Crystal & Space group & Functional & ⟨dNN⟩ (Ca site, 6-fold coordination) [Å] \\
\hline
CsCaInBr2Cl4 & C2 & r²SCAN & 2.790 \\
Ca4P2ClBr & P2/m & r²SCAN & 2.984 \\